## Rh2ZnIn (space group Fm-3m, #225)
DFT-r2SCAN results
formation energy: -0.51 eV per atom

## Pa2Br8Cl (space group C2/m, #12)
r²SCAN+rVV10 results
formation energy: -1.67 eV per atom

## Ba8CaY3Cu12O24 (space group C2/m)
r²SCAN+U results
formation energy: -2.13 eV per atom

## La3Rh4Sn4 (space group I-43m, #217)
DFT-r2SCAN results
formation energy: -0.76 eV per atom